{"formula": "Cd7Se3Te4", "sg": "P1, No. 1", "case": "antimony incorporated on the tellurium sublattice (Sb_Te) (site 2 of 4), 1-in-8 replacement", "xc": "r2SCAN", "unit cell dimension a [angstrom]": 4.452, "b lattice parameter [angstrom]": 7.798, "lattice parameter c [angstrom]": 13.65, "average distance from the dopant site to its 4 nearest neighbors [angstrom]": 2.772, "ΔV_atom/V_atom [%]": -0.268}